According to r2SCAN+U, LiBiNiF6 (P42nm) has a mean electron effective mass of 10.00 m_e. At the r²SCAN level, rhombohedral Co₁₇Ca₂ (No. 166) shows a nearest neighbours (Co–Co) of 2.30 Å and a nearest neighbours (Ca–Co) of 2.98 Å.